crystal & space group & system & functional & remark & result & lab value \\
\hline
Mg3SSe2 & Immm & - & G0W0+BSE & - & refractive index at 589 nm with excitons 2.532 & - \\
ordered GaP0.2As0.8 & No. 119 & (001) in-plane biaxial strain of +1.6% & HSE06 & - & theoretical band gap 1.28 eV & GaP0.2As0.8 (alloy, F-43m): band gap = 1.67 eV (polycrystal, 1e+17 carriers per cm³, 300 K, direct, electroreflectance) \\
corundum-type vanadium trioxide & No. 167 & - & PBEsol+DMFT & - & largest lasting moment of a d shell in the paramagnet 1.629 μB; largest instantaneous moment of a d shell 2.062 μB; mass enhancement of the quasiparticles 4.904 & - \\
K3NaMo2O8 & No. 164 & - & PBEsol & doubtful & mean electron effective mass 4.90 electron masses & - \\
ZnSnTeO6 & No. 149 & - & PBEsol & - & lowest optical phonon at the zone centre (negative if imaginary) 100.2 cm⁻¹; mean electronic relative permittivity 4.559; long-wavelength refractive index (mean over directions) 2.135 & - \\
D022 TaPd3 & No. 139 & (001) in-plane biaxial strain of -1.5% & TM & - & density of states within about 0.2 eV of the Fermi level 0.344 states/eV per atom; mean Fermi velocity 5.404 10⁵ m/s; energy relative to the unstrained cell 8.004 meV/atom; mean in-plane stress, positive in tension -5.706 GPa & - \\
SrPt4Ag & No. 216 & - & SCAN & doubtful: it includes the strain energy of another functional's geometry & formation energy -0.58 eV per atom & - \\
MgHg3S4 & P-4m2 & - & r2SCAN & - & hole mass (harmonic mean over directions) 0.223 m_e & - \\
Zr2Fe2Al & No. 71 & [100] axis strained uniaxially by +3% & PBEsol & - & lowest optical phonon at the zone centre (negative if imaginary) 140.2 cm⁻¹ & - \\
Hg3MgZn3Se7 & No. 1 & - & r2SCAN & - & mean electron effective mass 0.08 electron masses & - \\
Ta6Cd3Ag & No. 38 & - & r2SCAN+SOC & - & formation energy 0.17 eV per atom & - \\
KAgO2 & C2/c & +1.5% biaxial strain in the (001) plane & PBEsol & - & lowest optical phonon at the zone centre (negative if imaginary) 91.12 cm⁻¹; mean electronic relative permittivity 3.775; long-wavelength refractive index (mean over directions) 1.943 & - \\